Computed values

[PET-OMat-S (machine-learned potential)] Rh3SiY2 in R-3m, rhombohedral: formation energy = -1.0 eV/atom
[DFT-LDA] BiInO3 in R3c, rhombohedral: formation energy = -1.7 eV/atom
[DFT (r2SCAN)] HfN6Nb5 in P-6m2, hexagonal: formation energy = -1.4 eV/atom
[DFT-LDA] AlI6K2Tl in R3, rhombohedral: formation energy = -1.2 eV/atom
[hybrid DFT (HSE06)] AlAs5B2Ga2 in Cm, monoclinic: formation energy = -0.2 eV/atom
[DFT-LDA] Hf3In2Ru in P4/mmm, tetragonal: formation energy = -0.4 eV/atom
[DFT (PBEsol)] CdHgS2Te4Zn4 in C222, orthorhombic: formation energy = -0.4 eV/atom
[hybrid DFT (HSE06)] AgAuMgZr in F-43m, cubic: formation energy = -0.4 eV/atom
[hybrid DFT (HSE06)] Mg6SnAl in P4/mmm (remark: doubtful: it includes the strain energy of another functional's geometry): formation energy = -0.1 eV/atom
[PET-MAD-S 1.6+D3(BJ) (machine-learned potential)] I6MgPb2 in C2/m, monoclinic: formation energy = -1.1 eV/atom
[r2SCAN+rVV10] Mo3Se3S2Te in P1: formation energy = -0.6 eV/atom
[hybrid DFT (HSE06)] Ag8CuNi in Cmmm: formation energy = 0.1 eV/atom
[DFT (PBEsol)] TaMoSi in Ima2: formation energy = -0.5 eV/atom
[PET-OMat-S (machine-learned potential)] Bi2Ti3 in R-3m, rhombohedral: formation energy = -0.2 eV/atom
[PET-OMat-S (machine-learned potential)] CdHgBe4S6 in P3m1: formation energy = -0.7 eV/atom
[MACE-MPA-0 (machine-learned potential)] Sb2V in I4/mcm, tetragonal: formation energy = -0.1 eV/atom